Simulation summary

We ran DFT (r2SCAN) on SrAu$_{4}$ZnIn (I$\bar{4}$m2, no. 119) and found that its field gradient Vzz (Sr) is -0.22 ×10²¹ V/m², its field gradient's asymmetry (Sr) is 0.00, its quadrupole coupling size (Sr) is 1.64 MHz and its highest NQR line (Sr) is 0.273 MHz.
We ran DFT (r2SCAN) on Zr$_{3}$Ru$_{2}$RhGa$_{3}$ (P$\bar{6}$2m, no. 189) and found that its field gradient Vzz (Zr) is 3.39 ×10²¹ V/m², its field gradient's asymmetry (Zr) is 0.04, its quadrupole coupling size (Zr) is 14.4 MHz, its highest NQR line (Zr) is 4.33 MHz, its field gradient Vzz (Ru) is 9.69 ×10²¹ V/m² and its field gradient's asymmetry (Ru) is 0.00.
When BaScOsO6 (P312) is calculated with DFT (r2SCAN), the field gradient Vzz (Ba) is -5.53 ×10²¹ V/m², the field gradient's asymmetry (Ba) is 0.00, the quadrupole coupling size (Ba) is 31.6 MHz, the highest NQR line (Ba) is 15.8 MHz, the field gradient Vzz (Sc) is 1.10 ×10²¹ V/m² and the field gradient's asymmetry (Sc) is 0.00.
We ran r2SCAN+rVV10 on Ba$_{2}$MgThSe$_{5}$ (Cmc2$_{1}$, no. 36) and found that its field gradient Vzz (Mg) is 1.86 ×10²¹ V/m², its field gradient's asymmetry (Mg) is 0.36, its quadrupole coupling size (Mg) is 8.94 MHz, its highest NQR line (Mg) is 2.62 MHz, its field gradient Vzz (Th) is 12.1 ×10²¹ V/m² and its field gradient's asymmetry (Th) is 0.49.